At the r2SCAN+rVV10 level, YBr3 (R-3) shows a mean Bader charge on yttrium atoms of 2.09 e and a mean Bader charge on bromine atoms of -0.70 e.
According to r2SCAN meta-GGA, Ni4Ti2HfAs4 (Pm) has a 5d-projected local density of states at the Fermi level per eV per hafnium atom of 0.19, a 3d-projected local density of states at the Fermi level per eV per titanium atom of 0.41, a 3d-projected local density of states at the Fermi level per eV per nickel atom of 0.16, a 4s-projected local density of states at the Fermi level per eV per arsenic atom of 0.004 and a 4p-projected local density of states at the Fermi level per eV per arsenic atom of 0.059.
At the r2SCAN meta-GGA level, Ni12YB6 (R-3m) shows a ħω_p of 3.32 eV, an rms band velocity at the Fermi level of 3.01 ×10⁵ m/s, a product of electrical resistivity ρ and carrier mean free path λ of 13.9 ×10⁻¹⁶ Ω m², a minimum plasma energy ħω_p of 3.20 eV, an ωp,max of 3.55 eV and an electrical resistivity times electron mean free path (ρ·λ) for transport along the best axis of 12.4 ×10⁻¹⁶ Ω m².
According to r2SCAN meta-GGA, AlIr2CaSi (P4/nmm) has a reflectivity (450 nm) of 48 %, a reflectivity (550 nm) of 55 %, a reflectivity (633 nm) of 54 % and a reflectivity (650 nm) of 55 %.